Calculated properties

Calculations on Al–Me-amd bond scission in Al(Me-amd)(CH3)* to Al(CH3)* + Me-amd* on the Al/Rh-terminated RhAl(110) slab (Me-amd: N,N'-dimethylacetamidinate) with optB88-vdW//rev-vdW-DF2 (remark: this method puts whole depositions too far uphill) yield a reaction energy (each species adsorbed separately) of 0.24 eV.
With PBE0-D3(BJ) on r²SCAN+rVV10 geometries, we obtain for the reaction Zn-O + H2O → Zn-OH + H-O of one molecule with one Zn-O bond in amorphous Zn2SiO4 (mean over 3 typical bonds) (remark: the same calculation in r2SCAN+rVV10 missed its lab check on reaction energies; a learned potential made the glass; the search is unsure in glasses with a metal; many such bonds gave no path; at some sites the attacked bond doesn't fully break; at some sites it includes a lasting rearrangement of the glass) a reaction energy (from the free gas and the empty glass, negative if favourable) of 0.38 eV.
With rev-vdW-DF2, we obtain for the MoO2I2* + Al* → MoO2I* + AlI* step on the (110) surface of Mo (remark: this method puts whole depositions too far uphill; a bond is so stretched that an adsorbate may be little more than its pieces) a reaction energy (each species adsorbed separately) of 0.11 eV.
With RPBE//rev-vdW-DF2, we obtain for the reaction Ni(tmeda)(C2H5)Cl* → Ni(tmeda)Cl* + C2H5* on Al/Ni-terminated NiAl(110) (tmeda: tetramethylethylenediamine) (remark: this method puts whole depositions too far uphill) a reaction energy (each species adsorbed separately) of -0.45 eV.
Calculations on the surface reaction C2H5_ads → CH3_ads + CH2_ads on NbSi2(10-12), Si termination with RPBE//rev-vdW-DF2 (remark: not checked against measurements) yield a reaction energy (each species adsorbed separately) of 0.01 eV.
Calculations on the reaction SiH2(g) → SiH2* (addition to dangling bonds; the Si atom bridges the two sites) at the two atoms of one dimer (bare Ge and bare Ge) on chlorine-passivated (2×1) reconstruction of the silicon (001) surface, outside the reaction site (in-plane supercell area 2.36 nm²) with HSE06-D3(BJ)//r²SCAN+rVV10 (remark: not checked against measurements; a structure isn't fully relaxed) yield a reaction energy (from the separated reactants to the product) of -3.51 eV.
With RPBE//rev-vdW-DF2, we obtain for splitting of chemisorbed SiFI3 into adsorbed SiI3 and a fluorine adatom on Si-terminated CoSi2(111) (remark: not checked against measurements) a reaction energy (each species adsorbed separately) of -0.51 eV.
With r²SCAN+rVV10, we obtain for the reaction Si-O + HF → Si-F + H-O of one molecule with one Si-O bond in amorphous-phase Al2SiO5 (at a typical Si–O–Si linkage of 170°, breaking bond 1.63 Å, target Si bonded to 4 O, leaving O to 2 Si) (remark: this method missed its lab check on reaction energies; a learned potential made the glass; other bonds change too; the search is unsure in glasses with a metal) a reaction energy (from the free gas and the empty glass, negative if favourable) of -0.13 eV.